DFT results

Formula & Symmetry & Case & Method & Remark & Result \\
\hline
dried amorphous SiO2, with strained, exposed Si and 1.4 free OH per nm² & - & reaction O-H* + InMe3 → O-InMe2* + CH4 (first ligand exchange), 1.45 nm² cell & HSE06-D3(BJ)//r²SCAN+rVV10 & one patch of a glass that a learned potential made & theoretical pre-reaction bandgap of the thin slab with surface states included 6.89 eV; E$_{HOMO}$ − E$_{vac}$ of the slab before the reaction step -8.95 eV; E$_{LUMO}$ of the slab vs. vacuum (before the step) -2.05 eV; theoretical band gap E$_g$ of the thin slab with surface states at the transition-state geometry 5.04 eV; theoretical HOMO–LUMO gap of the thin slab after reaction (including surface states, any gaseous by-product removed) 5.40 eV; highest occupied level of the slab relative to the vacuum level after the reaction and removal of any gaseous product -7.36 eV \\
HfO$_2$ (amorphous, 6.7 surface F per nm²) & - & F atom (bonded to Hf of the surface) of reacted HF (split into F (on Hf) and H (on O)), adsorbed at an areal density of 0.84/nm² & PBEsol ΔSCF on r²SCAN+rVV10 geometries & not checked against measurements; one small patch, and a learned potential made the glass; the surface is metastable, as it has a lower form; other products may be lower & F 1s core-level shift (CLS) from the line of F bound to H in gas-phase HF -4.88 eV \\
cubic aluminium antimonide & - & substitutional titanium on the aluminum site, q = -1, 2 unpaired spins, without phonon-carrier scattering & r²SCAN + T-matrix and Boltzmann transport & this method missed its lab check on dopants that give free carriers; the defect's scattering is probably a little low; leaves out scattering by the defect's spin or reorientation & concentration of defects at which the phonon thermal conductivity at room temperature falls by 10% 6.5e+18 per cm³; concentration of defects at which the phonon thermal conductivity at room temperature falls by 50% 9.5e+19 per cm³ \\
low-density a-InGaZnO$_4$ (ρ = 4.75 g/cm³) & - & O atom (neighbours Zn at 1.89 Å (which has 4 O), Zn at 1.92 Å (4 O), In at 2.03 Å (6 O)), pristine, quenched model 7, 1 eV broadening, energies calibrated against the measured ZnO peak & r²SCAN with a full core hole & such values missed their lab check; a learned potential made the glass & oxygen K-edge photoabsorption onset (defined by σ reaching 0.25 Mb) 531.38 eV; center of gravity of the O K-edge absorption from 528 to 548 eV 538.51 eV; photon energy of the 1st of 2 absorption maxima at the oxygen K edge 535.5 eV; energy of the 2nd of 2 maxima in the oxygen K-edge X-ray absorption spectrum 546.2 eV \\
hexagonal carborundum & P6$_3$mc & Nb_Si at the Si core of the basal-plane 90° Shockley partial dislocation, 4H polytype, Burgers vector 1/3⟨1-100⟩, line along ⟨11-20⟩, glide plane (0001), core structure: glide set, with the double-period reconstruction, one defect per 12.3 Å of line & r2SCAN & not checked against measurements & charge transition level ε(+1/0) at the dislocation core, relative to the bulk VBM 1.30 eV; charge transition level ε(0/-1) at the dislocation core, relative to the bulk VBM 2.26 eV; +1/0 charge-state transition energy in the bulk crystal, away from the dislocation, referenced to the bulk valence band edge 1.78 eV; 0/-1 charge-state transition energy in the bulk crystal, away from the dislocation, referenced to the bulk valence band edge 2.43 eV \\
reaction Ru(cymene)(tmm)* → Ru(cymene)* + tmm* on Ru(0001) precovered with 1.9 tmm per nm² & - & 1.59 nm² cell, cymene: p-cymene, tmm: trimethylenemethane & r²SCAN+rVV10//rev-vdW-DF2 & the same calculation in rev-vdW-DF2 missed its lab check on clean surfaces' barriers; the clean surface's value is doubtful; only an estimate, as no saddle converged; it binds differently on the clean surface & ΔE$_a$,app (covered − clean), with gas-phase reference states 1.28 eV \\
otherwise hydrogen-covered silicon (111) face & - & band of the bend of SiH bonded to three Si (4 modes per cell) at the reacting site after the step SiHCl3(g) → SiHCl2* + Cl* (at two neighbouring top atoms (bare Si and bare Si)), supercell cross-section 1.2 nm² & r²SCAN+rVV10 & the product may have lower forms & harmonic vibrational frequency (intensity-weighted average) 626 cm-1; harmonic freq. (deuterated, H → D) 466 cm-1 \\
α-aluminum(III) oxide & - & substitutional silver on the aluminum site, charge -1, spin 1/2, about C1 symmetry, nucleus: Al with 6 O at 1.82 to 2.01 Å, 2.83 Å from the atom with the most spin & DD-PBE0 on HSE06 geometries & - & ²⁷Al quadrupolar coupling constant 2.02 MHz; spin density integrated over the atom's Voronoi cell -0.002 electrons \\